r2SCAN+rVV10 shifted to the HSE06 gap gives C2H6Ag2N12 in C2/c, #15 a calculated absorption onset relative to the band gap of 0.35 eV, a direct optical absorption onset E_onset at 10 μm⁻¹ of 2.27 eV, a coefficient of direct absorption for 589 nm light of 1.7 per μm and an ideal PCE at 0.5 μm absorber thickness (direct transitions only) of 14.9 %.
r2SCAN+U shifted to the HSE06 gap predicts that ZnNiVO4 in Imma, #74 has a calculated absorption onset relative to the band gap of 0.14 eV, a direct optical absorption onset E_onset at 10 μm⁻¹ of 3.18 eV, a coefficient of direct absorption for 589 nm light of 0.00 per μm and an ideal PCE at 0.5 μm absorber thickness (direct transitions only) of 7.1 %.
r2SCAN shifted to the HSE06 gap predicts that Pb2ScUS6 in P21/c, #14 has a calculated absorption onset relative to the band gap of 0.26 eV, a direct optical absorption onset E_onset at 10 μm⁻¹ of 2.43 eV, a coefficient of direct absorption for 589 nm light of 0.54 per μm and an ideal PCE at 0.5 μm absorber thickness (direct transitions only) of 17.4 %.
r2SCAN+rVV10 shifted to the HSE06 gap predicts that KMnBi in P4/nmm has a calculated absorption onset relative to the band gap of 0.06 eV, a direct optical absorption onset E_onset at 10 μm⁻¹ of 1.96 eV, a coefficient of direct absorption for 589 nm light of 13 per μm and an ideal PCE at 0.5 μm absorber thickness (direct transitions only) of 30.7 %.
r2SCAN shifted to the HSE06 gap predicts that OsBe3 in I4/mmm has a calculated absorption onset relative to the band gap of 1.30 eV, a direct optical absorption onset E_onset at 10 μm⁻¹ of 1.91 eV, a coefficient of direct absorption for 589 nm light of 20 per μm and an ideal PCE at 0.5 μm absorber thickness (direct transitions only) of 4.1 %.
r2SCAN shifted to the HSE06 gap predicts that Na3ScSb2S6 in C2/m, #12 has a calculated absorption onset relative to the band gap of 0.48 eV, a direct optical absorption onset E_onset at 10 μm⁻¹ of 2.56 eV, a coefficient of direct absorption for 589 nm light of 0.00 per μm and an ideal PCE at 0.5 μm absorber thickness (direct transitions only) of 10.1 %.
r2SCAN+rVV10 shifted to the HSE06 gap predicts that ZrP2Se7 in Fddd, #70 has a calculated absorption onset relative to the band gap of 0.24 eV, a direct optical absorption onset E_onset at 10 μm⁻¹ of 2.60 eV, a coefficient of direct absorption for 589 nm light of 4.0 per μm and an ideal PCE at 0.5 μm absorber thickness (direct transitions only) of 20.3 %.
r2SCAN shifted to the HSE06 gap gives Sr2NiH5 in I4mm a calculated absorption onset relative to the band gap of 0.02 eV, a direct optical absorption onset E_onset at 10 μm⁻¹ of 1.68 eV, a coefficient of direct absorption for 589 nm light of 17 per μm and an ideal PCE at 0.5 μm absorber thickness (direct transitions only) of 30.0 %.